Computed values

H loss from CH2CH* to give C2H2* and H* on the N-terminated (10-11) facet of epsilon-TaN was studied in optB88-vdW//rev-vdW-DF2 (remark: the same calculation in rev-vdW-DF2 missed its lab check; the barrier may be too low, as DFT didn't follow the whole path), where its energy barrier for the surface reaction from the adsorbed initial state equals 0.33 eV.
Within B2GP-PLYP-D3(BJ)//ωB97X-D3(BJ), the AlH2 + F channel of gas-phase AlH2F dissociation (remark: not checked against measurements) is found to have a D_0 of 6.77 eV.
Within r2SCAN meta-GGA, (O2)_i in amorphous In–Ga–Zn–O (In:Ga:Zn = 2:1:3) (charge -2, as a peroxide ion, with O bonded to Zn at 1.96 Å, Zn at 2.13 Å, Zn at 2.19 Å, and O bonded to Zn at 2.04 Å, Zn at 2.23 Å, In at 2.34 Å) (remark: a learned potential made the glass) is found to have an O–O bond length of 1.483 Å, a highest harmonic wavenumber of the defect with the host atoms frozen of 855 cm^-1 and a mean atoms-in-molecules (AIM) charge of that oxygen of -0.71 e.
gaseous RhCp(CO)(CNMe) (name: carbonyl(cyclopentadienyl)(methyl isocyanide)rhodium) was studied in ωB97X-D3(BJ), where its zero-point energy equals 3.844 eV.
Within LAK + Boltzmann transport with a constant mean free path, Ni2Si (nickel silicide) in #62 (crystal structure from r2SCAN, cell edges b, a, c in order of increasing length) (remark: not checked against measurements) is found to have a transverse ordinary magnetoresistance Δρ/ρ0 (three-axis mean, B × mean free path = 100 T·nm) of 0.92 %, a transverse ordinary magnetoresistance Δρ/ρ0 (three-axis mean, B × mean free path = 1000 T·nm) of 22 %, an orbital LMR at B × MFP = 100 T nm (mean of three axes) of 0.58 % and an orbital LMR at B × MFP = 1000 T nm (mean of three axes) of 12 %.
The reaction O-H* + RuO4 → O-RuO3(OH)* at a full inhibitor layer of HCOOH (bound by HCOOH + OH* → CHO2* + H2O; 4.1 per nm²), less one molecule per cell, on amorphous SiO2 with 4.1 OH per nm² (1.45 nm² cell) was studied in HSE06-D3(BJ)//r2SCAN+rVV10 (remark: not checked against measurements; one patch of a glass that a learned potential made; the slab has a lower form), where its transition-state energy relative to the separated reactants equals 1.26 eV, its ΔE‡ (from the adsorbed state) equals 1.96 eV and its change in transition-state energy due to the inhibitor (inhibited − uninhibited, most favorable site on each) equals 0.45 eV.
CH3NCCH2 adsorbed on Si-terminated NiSi2(111) was studied in detailed balance with unit sticking on rev-vdW-DF2 (remark: this method missed its lab check on binding energies), where its lg(k_des/s⁻¹) at T = 200 °C equals -3.1, its lg(k_des/s⁻¹) at T = 300 °C equals 0.7 and its lg(k_des/s⁻¹) at T = 400 °C equals 3.4.
a shorted capacitor of tetragonal (P4mm) BaTiO3 (001) between VN(001) electrodes (17 cation planes thick, ending in TiO2, rock-salt VN strained to fit the film, abrupt single-domain model) was studied in spin-polarized r2SCAN+rVV10 on geometries relaxed without spin (remark: the same calculation in r2SCAN+rVV10 missed its lab check; carriers spilled into the film in r2SCAN+rVV10, so barriers and fields reflect a pinned band edge, not the interface; includes any change in the interface's bonding), where its ΔφBn on switching P from pointing toward the electrode to pointing away from it equals 0.11 eV.
An O atom (bonded to 4 In at 2.10 to 2.35 Å) in amorphous multicomponent oxide with In, Ga and Zn cations in a mole ratio of 3:1:1 (sample 2, generated by quenching, no defect introduced) was studied in r2SCAN meta-GGA (remark: such values missed their lab check; a learned potential made the glass), where its ¹⁷O quadrupole coupling C_Q (eQV_zz/h) equals 3.19 MHz and its electric field gradient asymmetry parameter equals 0.73.
Within ωB97M-V//r2SCAN+rVV10, the etch step *Al + *OH + HCl(g) + H2O(g) → *Al-Cl + H2O(g) + H2O(g) (HCl turning OH into H2O, with H2O as the proton's relay) on amorphous Al2O3 slab with an areal density of 7.2 OH per nm² (lateral cell area of 1.11 nm²) (remark: not checked against measurements; one patch of a glass that a learned potential made; other bonds change too; the surface is metastable, as it has a lower form) is found to have a ΔE (separated reactants → separated products) of -0.45 eV, a reaction energy to the adsorbed products, referenced to the separated reactants, excluding desorption of -1.60 eV and a co-desorption energy of the two gaseous products of 1.16 eV.
a free-standing (100) film of 6 cation layers cut from antipolar orthorhombic (Pbca) HfO2 (indexed on a 10.0 × 5.2 × 5.0 Å cell, with 2 H2O taken up on each face per 26 Å² cell) was studied in PBEsol on r2SCAN+rVV10 geometries (remark: not checked against measurements), where its total energy referenced to the bulk monoclinic (P21/c) crystal and isolated H2O molecules at T = 0 K equals 0.0 meV per cation and its relative energy of the parent bulk polymorph, referenced to bulk monoclinic P21/c equals 42.3 meV per cation.
bulk Ge (Fd-3m) containing Bi_Ge defects at a site fraction of 1.85% (8.1×10²⁰ cm⁻³) (periodic dopants in charge state q = 0, undoped lattice parameters from r2SCAN, w/o SOC, CB edge taken as Ec(L)) was studied in LAK on r2SCAN geometries (remark: not checked against measurements; the sampled k-points may miss some valleys), where its εF − εc for the undoped host with a jellium background at matched electron concentration equals 0.397 eV.
Within r2SCAN+rVV10, Ce-doped t-ZrO2 (P42/nmc, 12.5% Ce on cation sites) (in-plane lattice fixed to the polar phase's (111) plane at +2% biaxial strain, most stable orientation of this phase, one Zr28Ce4O64 special quasirandom structure) (remark: not checked against measurements; the tetragonal cell is distorted, and is tetragonal only on average) is found to have a mean electronic dielectric constant of 5.29.
Within HSE06 (partly with r2SCAN force constants) + T-matrix and Boltzmann transport, an Ir dopant on a C site (Ir_C) in 3C-SiC in #216 (q = +1, n_def = 1 × 10²⁰ cm⁻³, no scattering by free carriers) (remark: the same calculation in r2SCAN missed its lab check on dopants that give free carriers; the defect's scattering is probably a little low; from a small supercell, whose images affect the defect strongly) is found to have a κL at 200 K of 198 W/mK, a κL at 400 K of 147 W/mK and a κL at 600 K of 114 W/mK.
the Al–Hg pair (neutral atoms, isolated) (lowest electronic state identified) was studied in scalar-relativistic r2SCAN, where its highest occupied one-electron energy level at an internuclear separation of 2 Å equals -3.92 eV, its highest occupied one-electron energy level at an internuclear separation of 2.2 Å equals -3.78 eV, its highest occupied one-electron energy level at an internuclear separation of 2.4 Å equals -3.65 eV and its highest occupied one-electron energy level at an internuclear separation of 2.6 Å equals -3.55 eV.
w-AlN with 8.33% Y on the cation sublattice, ordered as complete columns parallel to c (stress-free Al44Y4N48 supercell, coherent polarization reversal via the layered hexagonal structure) was studied in HSE06 on r2SCAN+rVV10 geometries, where its calculated bandgap energy (at the transition state) equals 3.9 eV.